Calculated properties

r2SCAN+rVV10 gives the reaction Ga-O + H2S → Ga-SH + H-O of one molecule with one Ga-O bond in amorphous Ga2O3 (at one 1.79 Å bond picked for a low transition state and for a low product, with the attacked Ga bonded to 4 O, and the leaving O to 2 Ga at an angle of 103° to the bond, in the product) (remark: a learned potential made the glass; other bonds change too; the molecule falls apart with next to no barrier; the attacked bond doesn't fully break) a net atomic charge on the attacked Ga (Bader) of 1.88 e, a q_Bader(leaving O) of -1.29 e, a Bader charge on the S atom of the molecule of -0.49 e and a partial charge (Bader) on the transferred H of 0.64 e.